DFT results

Ca3PtGa3Sn2 (P31m), neutral Sn vacancy, 27-atom cell
functional: HSEsol
electronic DOS in a window of about ±0.4 eV centered on the Fermi energy: 0.281 states/eV per atom

C1 O3 Tl2 (C2/m, no. 12), V_{O} (q = 0) (site 2 of 2), 36-atom simulation cell
functional: DD-r2SCANH
theoretical width of the largest electronic gap close to EF: 3.001 eV
theoretical occupied-unoccupied gap: 3.001 eV

ordered Zr1.5Ti2.5AuAg (Imm2, no. 44)
functional: DFT-PBEsol
enthalpy of formation: -0.22 eV atom⁻¹

MgLaAu4Zn2 (R-3m), (10-10) surface, 6.4 Å film
functional: DFT-PBEsol
work function: 3.86 eV

Ag2 Br6 Cr1 (R-3, no. 148)
functional: optB88-vdW
electronic DOS in a window of about ±0.2 eV centered on the Fermi energy: 1.016 states/eV per atom
spin polarisation of the electronic states near the Fermi level: 26.36 %
maximum atom-resolved spin moment: 2.862 μB

SrMg6In6 (C2/m), neutral Mg vacancy (site 3 of 3), 26-atom cell
functional: DFT (r2SCAN)
average nearest-neighbor outward relaxation at the defect site: -0.088 angstrom
maximum change in position of a host atom: 0.197 angstrom

Cr3Si-type Nb3Pt
functional: MS-PBEl
electronic DOS in a window of about ±0.4 eV centered on the Fermi energy: 1.085 states/eV per atom

Cs2Se, (010) film, about 10 Å thick, with Rb for the outermost Cs
functional: HSEsol
theoretical energy band gap: 2.43 eV

Pd4 Si1(101) (P4/nbm, no. 125), slab thickness = 9.1 Å
functional: DFT (r2SCAN)
surface energy per unit area: 1.54 J m-2

VCo2Si3 (R3m)
functional: MS1
electronic DOS in a window of about ±0.4 eV centered on the Fermi energy: 0.468 states/eV per atom

Co7 Ge6 Ti4 (Im-3m, no. 229), Al_{Ge}, substituted fraction x = 1/12
functional: r2SCAN+rVV10
remark: doubtful: it includes the strain energy of another functional's geometry
energy of substitution: 0.03 eV

As3 La8 N1 P3 (R-3m, no. 166), V_{La} (q = 0) (5-fold site), 30-atom simulation cell
functional: OFR2
electronic DOS in a window of about ±0.4 eV centered on the Fermi energy: 0.433 states/eV per atom

In3 Rh2(0001) (P-3m1, no. 164), slab thickness = 10.9 Å
functional: DFT (r2SCAN)
average nearest-neighbor distance: 2.729 angstrom
separation of the film's two opposite outermost atomic planes: 9.325 angstrom
shortest nearest-neighbor distance: 2.716 angstrom

ordered Cd0.25Hg0.75Se0.5Te0.5 (R3m, no. 160), V_{Hg} (q = 0) (next to 1 Se and 3 Te), 32-atom simulation cell, with respect to the elemental phases
functional: DFT-PBEsol
remark: doubtful
E_form: 1.21 eV

K1 S2 Sc1 (R-3m, no. 166), P_{S}, substituted fraction x = 1/14
functional: vdW-DF
total magnetization of the cell: 1 μB
maximum atom-resolved spin moment: 0.591 μB

Ir1 Sb1 Te1 (P213, no. 198)
functional: mBJ
theoretical width of the largest electronic gap close to EF: 0.950 eV
theoretical occupied-unoccupied gap: 0.950 eV

B2 Ta3 (P4/mbm, no. 127), In_{Ta} (12-fold site), substituted fraction x = 1/18
functional: DFT (r2SCAN)
electronic DOS in a window of about ±0.4 eV centered on the Fermi energy: 0.278 states/eV per atom

Hf2 Mg3 N6 Ta1 (C2/m, no. 12), O_{i} (q = 0), 36-atom simulation cell, with respect to the elemental phases
functional: SOGGA
remark: doubtful: it includes the strain energy of another functional's geometry
E_form: -0.11 eV

In5P2AsSb2 (I-4m2), Pb substituting for In (next to 2 P and 2 Sb), 1 in 25
functional: hybrid DFT (HSE06)
theoretical width of the largest electronic gap close to EF: 0.276 eV
theoretical occupied-unoccupied gap: 0.000 eV

Mn1 Pd1 Si2 Y1(100) (I-4m2, no. 119), slab thickness = 4.0 Å
functional: hybrid DFT (HSE06)
remark: doubtful
spin polarisation of the electronic states near the Fermi level: 44.33 %

Zr2Si2TeS (P4mm)
functional: DFT (r2SCAN)
elastic stiffness coefficient c44: 54.57 GPa
Poisson's ratio (Voigt–Reuss–Hill average): 0.172
longitudinal sound velocity vl (polycrystalline): 5.297 km s⁻¹
speed of sound (shear waves, polycrystal): 3.334 km s⁻¹
elastic-constant Debye temperature TD: 403.2 K

ordered In0.4Ga0.6As0.6Sb0.4(100) (Imm2, no. 44), slab thickness = 8.5 Å
functional: DFT (r2SCAN)
surface energy per unit area: 0.50 J m-2

Mg1 Sn3 (I4/mmm, no. 139), Bi_{Sn} (site 2 of 2), substituted fraction x = 1/24
functional: DFT (r2SCAN)
energy of substitution: 0.10 eV

Pt2B, (10-11) film, about 10 Å thick
functional: WC
electronic DOS in a window of about ±0.2 eV centered on the Fermi energy: 0.339 states/eV per atom

ordered LiSrAs0.5P0.5 (Pmc21, no. 26)
functional: DFT-PBEsol
theoretical energy band gap: 1.04 eV

Ga4 Ir2 Sc1(0001) (R-3m, no. 166), slab thickness = 6.9 Å
functional: DFT (LDA)
remark: doubtful: it includes the strain energy of another functional's geometry
surface energy per unit area: 1.60 J m-2

D03 WTa3 (Fm-3m, no. 225)
functional: PET-OMat-S (machine-learned potential)
cell volume per atom: 17.6 Å^3/atom

Cu2 Ga2 Ni1 Pd1 Zr2 (P-4m2, no. 115), Zn_{Ga}, substituted fraction x = 1/8
functional: BEEF-vdW
remark: doubtful: it includes the strain energy of another functional's geometry
energy of substitution: 0.50 eV

Au1 Sc1 Sn1, (10-10) surface slab, about 8 Å thick, orientation given in the ordered crystal's axes, with copper in place of the outermost gold
functional: DFT-PBEsol
electronic DOS in a window of about ±0.2 eV centered on the Fermi energy: 0.630 states/eV per atom

Mn4ZnGaC2 (P-6m2)
functional: PET-OMat-S (machine-learned potential)
enthalpy of formation: -0.15 eV atom⁻¹

beta-Sn3N4
functional: MACE-MPA-0 (machine-learned potential)
cell volume per atom: 17.1 Å^3/atom

CoCu2Al4 (Cm), (010) surface, 4.1 Å film
functional: hybrid DFT (HSE06)
theoretical energy band gap: 0.00 eV